{"formula": "hexagonal Ba₅Al₅Sn", "sg": "P6̄m2", "case": "r²SCAN geometry", "xc": "r2SCAN + Boltzmann transport with a constant mean free path", "remark": "not checked against measurements", "transverse orbital magnetoresistance Δρ/ρ (averaged over three axes, with field times mean free path at 100 T nm) [%]": 1.2, "transverse orbital magnetoresistance Δρ/ρ (averaged over three axes, with field times mean free path at 1000 T nm) [%]": 32, "longitudinal orbital magnetoresistance Δρ/ρ (averaged over three axes, with field times mean free path at 100 T nm) [%]": 0.30, "longitudinal orbital magnetoresistance Δρ/ρ (averaged over three axes, with field times mean free path at 1000 T nm) [%]": 4.1}
{"formula": "LaTiGe3", "sg": "P63/mmc", "case": "r2SCAN structure", "xc": "LAK + Boltzmann transport with a constant mean free path", "remark": "not checked against measurements", "transverse orbital magnetoresistance Δρ/ρ (averaged over three axes, with field times mean free path at 100 T nm) [%]": 2.2, "transverse orbital magnetoresistance Δρ/ρ (averaged over three axes, with field times mean free path at 1000 T nm) [%]": 43, "longitudinal orbital magnetoresistance Δρ/ρ (averaged over three axes, with field times mean free path at 100 T nm) [%]": 1.4, "longitudinal orbital magnetoresistance Δρ/ρ (averaged over three axes, with field times mean free path at 1000 T nm) [%]": 20}
{"formula": "La5Ru2", "sg": "C2/c", "case": "r2SCAN structure, axes b < c < a", "xc": "r2SCAN + Boltzmann transport with a constant mean free path", "remark": "not checked against measurements", "transverse orbital magnetoresistance Δρ/ρ (averaged over three axes, with field times mean free path at 100 T nm) [%]": 6.2, "transverse orbital magnetoresistance Δρ/ρ (averaged over three axes, with field times mean free path at 1000 T nm) [%]": 120, "longitudinal orbital magnetoresistance Δρ/ρ (averaged over three axes, with field times mean free path at 100 T nm) [%]": 3.2, "longitudinal orbital magnetoresistance Δρ/ρ (averaged over three axes, with field times mean free path at 1000 T nm) [%]": 45}
{"formula": "orthorhombic Ba₂Pd", "sg": "Pnma", "case": "after r2SCAN structural relaxation, unit cell with b < a < c", "xc": "HSE06 + Boltzmann transport with a constant mean free path", "remark": "not checked against measurements", "transverse orbital magnetoresistance Δρ/ρ (averaged over three axes, with field times mean free path at 100 T nm) [%]": 3.0, "transverse orbital magnetoresistance Δρ/ρ (averaged over three axes, with field times mean free path at 1000 T nm) [%]": 68, "longitudinal orbital magnetoresistance Δρ/ρ (averaged over three axes, with field times mean free path at 100 T nm) [%]": 1.3, "longitudinal orbital magnetoresistance Δρ/ρ (averaged over three axes, with field times mean free path at 1000 T nm) [%]": 21}
{"formula": "orthorhombic ScNiP", "sg": "Pnma", "case": "after r2SCAN structural relaxation, unit cell with b < a < c", "xc": "HSE06 + Boltzmann transport with a constant mean free path", "remark": "not checked against measurements; its Fermi surface is small, so slight doping could change this greatly; this method found a gap on its coarse mesh, which may be false", "transverse orbital magnetoresistance Δρ/ρ (averaged over three axes, with field times mean free path at 100 T nm) [%]": 13, "transverse orbital magnetoresistance Δρ/ρ (averaged over three axes, with field times mean free path at 1000 T nm) [%]": 450, "longitudinal orbital magnetoresistance Δρ/ρ (averaged over three axes, with field times mean free path at 100 T nm) [%]": 1.9, "longitudinal orbital magnetoresistance Δρ/ρ (averaged over three axes, with field times mean free path at 1000 T nm) [%]": 18}
{"formula": "hexagonal SrRh₆As₄", "sg": "P6̄m2", "case": "r²SCAN geometry", "xc": "LAK + Boltzmann transport with a constant mean free path", "remark": "not checked against measurements", "transverse orbital magnetoresistance Δρ/ρ (averaged over three axes, with field times mean free path at 100 T nm) [%]": 1.3, "transverse orbital magnetoresistance Δρ/ρ (averaged over three axes, with field times mean free path at 1000 T nm) [%]": 40, "longitudinal orbital magnetoresistance Δρ/ρ (averaged over three axes, with field times mean free path at 100 T nm) [%]": 0.71, "longitudinal orbital magnetoresistance Δρ/ρ (averaged over three axes, with field times mean free path at 1000 T nm) [%]": 15}
{"formula": "orthorhombic CaNiGe₂", "sg": "Cmcm", "case": "r2SCAN-relaxed structure, c < a < b", "xc": "LAK + Boltzmann transport with a constant mean free path", "remark": "not checked against measurements", "transverse orbital magnetoresistance Δρ/ρ (averaged over three axes, with field times mean free path at 100 T nm) [%]": 1.9, "transverse orbital magnetoresistance Δρ/ρ (averaged over three axes, with field times mean free path at 1000 T nm) [%]": 39, "longitudinal orbital magnetoresistance Δρ/ρ (averaged over three axes, with field times mean free path at 100 T nm) [%]": 0.89, "longitudinal orbital magnetoresistance Δρ/ρ (averaged over three axes, with field times mean free path at 1000 T nm) [%]": 13}
{"formula": "orthorhombic NbReSi", "sg": "Ima2", "case": "r2SCAN-relaxed structure, c < a < b", "xc": "r2SCAN + Boltzmann transport with a constant mean free path", "remark": "not checked against measurements", "transverse orbital magnetoresistance Δρ/ρ (averaged over three axes, with field times mean free path at 100 T nm) [%]": 2.0, "transverse orbital magnetoresistance Δρ/ρ (averaged over three axes, with field times mean free path at 1000 T nm) [%]": 64, "longitudinal orbital magnetoresistance Δρ/ρ (averaged over three axes, with field times mean free path at 100 T nm) [%]": 0.69, "longitudinal orbital magnetoresistance Δρ/ρ (averaged over three axes, with field times mean free path at 1000 T nm) [%]": 15}
{"formula": "tetragonal Hf₂Ag", "sg": "I4/mmm", "case": "r²SCAN geometry", "xc": "PBEsol + Boltzmann transport with a constant mean free path", "remark": "not checked against measurements", "transverse orbital magnetoresistance Δρ/ρ (averaged over three axes, with field times mean free path at 100 T nm) [%]": 0.58, "transverse orbital magnetoresistance Δρ/ρ (averaged over three axes, with field times mean free path at 1000 T nm) [%]": 26, "longitudinal orbital magnetoresistance Δρ/ρ (averaged over three axes, with field times mean free path at 100 T nm) [%]": 0.56, "longitudinal orbital magnetoresistance Δρ/ρ (averaged over three axes, with field times mean free path at 1000 T nm) [%]": 20}
{"formula": "B2 RhGa", "sg": "Pm-3m", "case": "r2SCAN structure", "xc": "HSE06 + Boltzmann transport with a constant mean free path", "remark": "not checked against measurements", "transverse orbital magnetoresistance Δρ/ρ (averaged over three axes, with field times mean free path at 100 T nm) [%]": 0.47, "transverse orbital magnetoresistance Δρ/ρ (averaged over three axes, with field times mean free path at 1000 T nm) [%]": 22, "longitudinal orbital magnetoresistance Δρ/ρ (averaged over three axes, with field times mean free path at 100 T nm) [%]": 0.046, "longitudinal orbital magnetoresistance Δρ/ρ (averaged over three axes, with field times mean free path at 1000 T nm) [%]": 1.0}
{"formula": "PtIn", "sg": "C2/m", "case": "r2SCAN structure, axes b < c < a", "xc": "r2SCAN + Boltzmann transport with a constant mean free path", "remark": "not checked against measurements", "transverse orbital magnetoresistance Δρ/ρ (averaged over three axes, with field times mean free path at 100 T nm) [%]": 2.3, "transverse orbital magnetoresistance Δρ/ρ (averaged over three axes, with field times mean free path at 1000 T nm) [%]": 57, "longitudinal orbital magnetoresistance Δρ/ρ (averaged over three axes, with field times mean free path at 100 T nm) [%]": 1.4, "longitudinal orbital magnetoresistance Δρ/ρ (averaged over three axes, with field times mean free path at 1000 T nm) [%]": 30}
{"formula": "YAl2Si2", "sg": "P-3m1", "case": "r2SCAN structure", "xc": "r2SCAN + Boltzmann transport with a constant mean free path", "remark": "not checked against measurements", "transverse orbital magnetoresistance Δρ/ρ (averaged over three axes, with field times mean free path at 100 T nm) [%]": 0.73, "transverse orbital magnetoresistance Δρ/ρ (averaged over three axes, with field times mean free path at 1000 T nm) [%]": 28, "longitudinal orbital magnetoresistance Δρ/ρ (averaged over three axes, with field times mean free path at 100 T nm) [%]": 0.63, "longitudinal orbital magnetoresistance Δρ/ρ (averaged over three axes, with field times mean free path at 1000 T nm) [%]": 29}
{"formula": "Pt5SnP", "sg": "P4/mmm", "case": "r2SCAN structure", "xc": "r2SCAN+SOC + Boltzmann transport with a constant mean free path", "remark": "not checked against measurements; the lattice has imaginary phonons at 295 K in one or more functionals", "transverse orbital magnetoresistance Δρ/ρ (averaged over three axes, with field times mean free path at 100 T nm) [%]": 0.60, "transverse orbital magnetoresistance Δρ/ρ (averaged over three axes, with field times mean free path at 1000 T nm) [%]": 27, "longitudinal orbital magnetoresistance Δρ/ρ (averaged over three axes, with field times mean free path at 100 T nm) [%]": 0.36, "longitudinal orbital magnetoresistance Δρ/ρ (averaged over three axes, with field times mean free path at 1000 T nm) [%]": 13}
{"formula": "orthorhombic Rh₈Zn₅B₄", "sg": "Cmmm", "case": "r2SCAN-relaxed structure, c < a < b", "xc": "LAK + Boltzmann transport with a constant mean free path", "remark": "not checked against measurements", "transverse orbital magnetoresistance Δρ/ρ (averaged over three axes, with field times mean free path at 100 T nm) [%]": 3.0, "transverse orbital magnetoresistance Δρ/ρ (averaged over three axes, with field times mean free path at 1000 T nm) [%]": 69, "longitudinal orbital magnetoresistance Δρ/ρ (averaged over three axes, with field times mean free path at 100 T nm) [%]": 1.6, "longitudinal orbital magnetoresistance Δρ/ρ (averaged over three axes, with field times mean free path at 1000 T nm) [%]": 28}
{"formula": "orthorhombic MoPt₂Si₃", "sg": "Pmc2₁", "case": "r²SCAN geometry, a < c < b setting", "xc": "r2SCAN + Boltzmann transport with a constant mean free path", "remark": "not checked against measurements", "transverse orbital magnetoresistance Δρ/ρ (averaged over three axes, with field times mean free path at 100 T nm) [%]": 0.62, "transverse orbital magnetoresistance Δρ/ρ (averaged over three axes, with field times mean free path at 1000 T nm) [%]": 30, "longitudinal orbital magnetoresistance Δρ/ρ (averaged over three axes, with field times mean free path at 100 T nm) [%]": 0.19, "longitudinal orbital magnetoresistance Δρ/ρ (averaged over three axes, with field times mean free path at 1000 T nm) [%]": 6.8}
{"formula": "SnTa3S6", "sg": "P63/mcm", "case": "r2SCAN structure", "xc": "r2SCAN+SOC + Boltzmann transport with a constant mean free path", "remark": "not checked against measurements", "transverse orbital magnetoresistance Δρ/ρ (averaged over three axes, with field times mean free path at 100 T nm) [%]": 2.7, "transverse orbital magnetoresistance Δρ/ρ (averaged over three axes, with field times mean free path at 1000 T nm) [%]": 71, "longitudinal orbital magnetoresistance Δρ/ρ (averaged over three axes, with field times mean free path at 100 T nm) [%]": 0.039, "longitudinal orbital magnetoresistance Δρ/ρ (averaged over three axes, with field times mean free path at 1000 T nm) [%]": 0.40}
{"formula": "cubic VIr₃", "sg": "Pm3̄m", "case": "r²SCAN geometry", "xc": "r2SCAN + Boltzmann transport with a constant mean free path", "remark": "not checked against measurements", "transverse orbital magnetoresistance Δρ/ρ (averaged over three axes, with field times mean free path at 100 T nm) [%]": 0.57, "transverse orbital magnetoresistance Δρ/ρ (averaged over three axes, with field times mean free path at 1000 T nm) [%]": 25, "longitudinal orbital magnetoresistance Δρ/ρ (averaged over three axes, with field times mean free path at 100 T nm) [%]": 0.098, "longitudinal orbital magnetoresistance Δρ/ρ (averaged over three axes, with field times mean free path at 1000 T nm) [%]": 2.5}
{"formula": "tetragonal Zr₂Ni₂Sn", "sg": "P4/mbm", "case": "r²SCAN geometry", "xc": "PBEsol + Boltzmann transport with a constant mean free path", "remark": "not checked against measurements", "transverse orbital magnetoresistance Δρ/ρ (averaged over three axes, with field times mean free path at 100 T nm) [%]": 1.1, "transverse orbital magnetoresistance Δρ/ρ (averaged over three axes, with field times mean free path at 1000 T nm) [%]": 41, "longitudinal orbital magnetoresistance Δρ/ρ (averaged over three axes, with field times mean free path at 100 T nm) [%]": 0.68, "longitudinal orbital magnetoresistance Δρ/ρ (averaged over three axes, with field times mean free path at 1000 T nm) [%]": 21}
{"formula": "tetragonal HfSiSe", "sg": "P4/nmm", "case": "r²SCAN geometry", "xc": "PBEsol + Boltzmann transport with a constant mean free path", "remark": "not checked against measurements", "transverse orbital magnetoresistance Δρ/ρ (averaged over three axes, with field times mean free path at 100 T nm) [%]": 4.9, "transverse orbital magnetoresistance Δρ/ρ (averaged over three axes, with field times mean free path at 1000 T nm) [%]": 150, "longitudinal orbital magnetoresistance Δρ/ρ (averaged over three axes, with field times mean free path at 100 T nm) [%]": 3.1, "longitudinal orbital magnetoresistance Δρ/ρ (averaged over three axes, with field times mean free path at 1000 T nm) [%]": 41}
{"formula": "tetragonal KNb₄O₅F", "sg": "P4/mmm", "case": "r²SCAN geometry", "xc": "r2SCAN+SOC + Boltzmann transport with a constant mean free path", "remark": "not checked against measurements", "transverse orbital magnetoresistance Δρ/ρ (averaged over three axes, with field times mean free path at 100 T nm) [%]": 0.58, "transverse orbital magnetoresistance Δρ/ρ (averaged over three axes, with field times mean free path at 1000 T nm) [%]": 33, "longitudinal orbital magnetoresistance Δρ/ρ (averaged over three axes, with field times mean free path at 100 T nm) [%]": 0.043, "longitudinal orbital magnetoresistance Δρ/ρ (averaged over three axes, with field times mean free path at 1000 T nm) [%]": 0.90}
{"formula": "tetragonal Pt₂CdZn", "sg": "P4/mmm", "case": "r²SCAN geometry", "xc": "HSE06 + Boltzmann transport with a constant mean free path", "remark": "not checked against measurements", "transverse orbital magnetoresistance Δρ/ρ (averaged over three axes, with field times mean free path at 100 T nm) [%]": 0.64, "transverse orbital magnetoresistance Δρ/ρ (averaged over three axes, with field times mean free path at 1000 T nm) [%]": 20, "longitudinal orbital magnetoresistance Δρ/ρ (averaged over three axes, with field times mean free path at 100 T nm) [%]": 0.12, "longitudinal orbital magnetoresistance Δρ/ρ (averaged over three axes, with field times mean free path at 1000 T nm) [%]": 2.1}
{"formula": "rock salt LuTe", "sg": "Fm3̄m", "case": "r²SCAN geometry", "xc": "HSE06 + Boltzmann transport with a constant mean free path", "remark": "not checked against measurements; without dispersion, so weakly bound layers or chains may lie too far apart; the lattice has imaginary phonons at 295 K in one or more functionals", "transverse orbital magnetoresistance Δρ/ρ (averaged over three axes, with field times mean free path at 100 T nm) [%]": 0.82, "transverse orbital magnetoresistance Δρ/ρ (averaged over three axes, with field times mean free path at 1000 T nm) [%]": 13, "longitudinal orbital magnetoresistance Δρ/ρ (averaged over three axes, with field times mean free path at 100 T nm) [%]": 0.42, "longitudinal orbital magnetoresistance Δρ/ρ (averaged over three axes, with field times mean free path at 1000 T nm) [%]": 2.8}
{"formula": "hexagonal Sr₇Au₃", "sg": "P6₃mc", "case": "r²SCAN geometry", "xc": "HSE06 + Boltzmann transport with a constant mean free path", "remark": "not checked against measurements", "transverse orbital magnetoresistance Δρ/ρ (averaged over three axes, with field times mean free path at 100 T nm) [%]": 4.3, "transverse orbital magnetoresistance Δρ/ρ (averaged over three axes, with field times mean free path at 1000 T nm) [%]": 94, "longitudinal orbital magnetoresistance Δρ/ρ (averaged over three axes, with field times mean free path at 100 T nm) [%]": 1.6, "longitudinal orbital magnetoresistance Δρ/ρ (averaged over three axes, with field times mean free path at 1000 T nm) [%]": 23}
{"formula": "La3Pd4Ge4", "sg": "Immm", "case": "r2SCAN structure, axes a < b < c", "xc": "r2SCAN + Boltzmann transport with a constant mean free path", "remark": "not checked against measurements", "transverse orbital magnetoresistance Δρ/ρ (averaged over three axes, with field times mean free path at 100 T nm) [%]": 2.9, "transverse orbital magnetoresistance Δρ/ρ (averaged over three axes, with field times mean free path at 1000 T nm) [%]": 71, "longitudinal orbital magnetoresistance Δρ/ρ (averaged over three axes, with field times mean free path at 100 T nm) [%]": 0.99, "longitudinal orbital magnetoresistance Δρ/ρ (averaged over three axes, with field times mean free path at 1000 T nm) [%]": 15}